Calculated properties

sX-LDA predicts that Zn4Cd6SeSTe8 (P1) (+1% biaxial strain in the (001) plane) has a calculated lowest direct band-gap energy E_dir of 1.315 eV. DFT-PBEsol gives Ni₂CoMn (Pmmm) ((001) plane strained biaxially by -0.75%) a density of states within about 0.4 eV of the Fermi energy of 1.278 states/eV per atom, a largest atomic spin magnetic moment of 2.804 μB, a strain energy of 1.655 meV atom⁻¹ and a half-trace of the in-plane stress tensor (compression negative) of -3.287 GPa. hybrid DFT (HSE06) gives AlZnAgSe₃ (Cc) a volume per atom of 24.3 Å³/atom. GW (G0W0 from r2SCAN) gives Cd₆S₅Te (R3) (+1% uniaxial deformation along [11̄00]) a calculated lowest direct band-gap energy E_dir of 1.866 eV.